| crystal | space group | case | theory | remark | result |
|---|---|---|---|---|---|
| Ba4HfO6 | R-3c | interstitial Co | r²SCAN | - | interstitial cobalt binding energy -2.84 eV; volume occupied by a single inserted Co atom 23.8 Å3; total magnetic moment of the cell with one extra Co atom relative to the pristine cell 1 μB |
| monoclinic CoGe | - | interstitial Co | r²SCAN | - | interstitial cobalt binding energy -0.58 eV; volume occupied by a single inserted Co atom 7.2 Å3; total magnetic moment of the cell with one extra Co atom relative to the pristine cell 2.35 μB |
| ordered Cd0.875Zn0.125Te | F-43m, cubic | Co interstitial | r2SCAN+rVV10 | with one Cd atom pushed out of its site, may include the filling of a band, with the framework broken | interstitial cobalt binding energy -2.66 eV |
| ordered Cd0.25Zn0.75Te | P-43m, cubic | Co interstitial | r2SCAN+rVV10 | - | interstitial cobalt binding energy -2.66 eV; volume occupied by a single inserted Co atom 6.3 Å3; total magnetic moment of the cell with one extra Co atom relative to the pristine cell 1 μB |
| Ca2GdO3 | P-3m1, trigonal | Co interstitial | r²SCAN | with one O atom pushed out of its site, with the framework broken | interstitial cobalt binding energy -4.31 eV |
| CaGd4O7 | P-1 | interstitial Co | r²SCAN | - | interstitial cobalt binding energy -3.92 eV; volume occupied by a single inserted Co atom 3.3 Å3; total magnetic moment of the cell with one extra Co atom relative to the pristine cell 1 μB |
| Ni7PdSi8 | P-1, triclinic | Co interstitial | r²SCAN | with one Ni atom pushed out of its site, with the framework broken | interstitial cobalt binding energy -0.47 eV |
| Zr15N16 | P-1 | interstitial Co | r²SCAN | - | interstitial cobalt binding energy -0.88 eV; volume occupied by a single inserted Co atom -0.4 Å3; total magnetic moment of the cell with one extra Co atom relative to the pristine cell 2.29 μB |
| CoSb2-type IrN2 | - | Co interstitial | r²SCAN | may include the filling of a band, with the framework broken | interstitial cobalt binding energy -5.90 eV |
| inverse spinel Zn2SnO4 | Imma | interstitial Co | r²SCAN | may include the filling of a band | interstitial cobalt binding energy -3.15 eV |
| Pt2Ga2Al | P-3m1, trigonal | Co interstitial | r²SCAN | - | interstitial cobalt binding energy -0.54 eV; volume occupied by a single inserted Co atom 1.9 Å3; total magnetic moment of the cell with one extra Co atom relative to the pristine cell 1.83 μB |